Simulation summary

Q: What does PBEsol give for CoAu3In2 [Cm]?
A: The formation energy is 0.00 eV/atom.

Task: estimate the LDA result for C2H10N2Te5 [P21212] (remark: doubtful: it includes the strain energy of another functional's geometry).
Answer: formation energy -0.03 eV/atom